DFT results

K2MnCl4Br2 (I4/mmm), +1.2% uniaxial strain along [001] by MACE-MPA-0 (machine-learned potential) => E_strained − E_unstrained 0.156 meV per atom, uniaxial stress σ (positive in tension) 0.144 GPa
MnAl2TiO6 (R3), +1% biaxial strain in the (0001) plane, other dimensions held by rigid-ion Morse (force field) (remark: not the ground state) => E_strained − E_unstrained 2.974 meV per atom, average in-plane normal stress (+ tensile, − compressive) 4.812 GPa
Pb3Cd3LaCe (P-4m2, #115), biaxially strained by -1.2% in the (100) plane by SevenNet-0 (machine-learned potential) => E_strained − E_unstrained 1.328 meV per atom, average in-plane normal stress (+ tensile, − compressive) -0.640 GPa
AlFe4Si3 (P4/mmm, #123), biaxially strained by -2.4% in the (100) plane by MACE-MPA-0 (machine-learned potential) => E_strained − E_unstrained 23.04 meV per atom, average in-plane normal stress (+ tensile, − compressive) -15.96 GPa
BaPtN (P42/mmc), +2.25% shear strain between [100] and [001] by PET-OMAD-S (machine-learned potential) => E_strained − E_unstrained 0.858 meV per atom, σ_shear 0.591 GPa
CrTa2 (I4/mmm, #139), uniaxial ε_[110] = +1%, ε⊥ = 0 by MACE-MPA-0 (machine-learned potential) => E_strained − E_unstrained 1.748 meV per atom, uniaxial stress σ (positive in tension) 3.493 GPa
SrPbGe2O6 (Fm-3m), +1.5% uniaxial strain along [111], other dimensions held by DFT (LDA) => E_strained − E_unstrained 2.904 meV per atom, uniaxial stress σ (positive in tension) 5.613 GPa
ordered In0.5Al0.5P0.5As0.5 (P3m1, #156), uniaxial strain ∥ [1-100]: -3% by PET-OMAD-S+D3(BJ) (machine-learned potential) => E_strained − E_unstrained 5.242 meV per atom, uniaxial stress σ (positive in tension) -2.365 GPa
ordered Hf0.5Zr0.25Ti0.25O2 (Pm, #6), uniaxial strain ∥ [001]: +3% by PET-MAD-S 1.6 (machine-learned potential) => E_strained − E_unstrained 0.135 meV per atom, uniaxial stress σ (positive in tension) 0.598 GPa
LaAgSeSO8 (P3m1), -2.4% biaxial strain in the (0001) plane by DFT-PBEsol => E_strained − E_unstrained 6.147 meV per atom, average in-plane normal stress (+ tensile, − compressive) -2.632 GPa
SnPdAg2 (P21/m, #11), sheared by +4.5% between the [010] and [100] axes by PET-OMAD-S (machine-learned potential) => E_strained − E_unstrained 1.197 meV per atom, σ_shear 0.526 GPa
MgPb4S5 (R-3m), -0.5% uniaxial strain along [11-20] by DFT-PBEsol => E_strained − E_unstrained 0.132 meV per atom, uniaxial stress σ (positive in tension) -0.320 GPa
NiYGe2 (Cmcm, #63), biaxially strained by +2% in the (010) plane by PET-OMAD-S (machine-learned potential) => E_strained − E_unstrained 4.764 meV per atom, average in-plane normal stress (+ tensile, − compressive) 2.197 GPa
corundum-type In2O3 (R-3c, #167), sheared by +6.75% between the [1-100] and [11-20] axes by DFT-PBEsol => E_strained − E_unstrained 11.97 meV per atom, σ_shear 4.412 GPa
NpAsS (P4/nmm, #129), biaxially strained by +1% in the (001) plane by PET-OMat-S (machine-learned potential) => E_strained − E_unstrained 2.864 meV per atom, average in-plane normal stress (+ tensile, − compressive) 2.207 GPa
Al2Fe3 (Fdd2, #43), biaxially strained by -1.6% in the (010) plane by PET-OMat-S (machine-learned potential) => E_strained − E_unstrained 5.948 meV per atom, average in-plane normal stress (+ tensile, − compressive) -4.806 GPa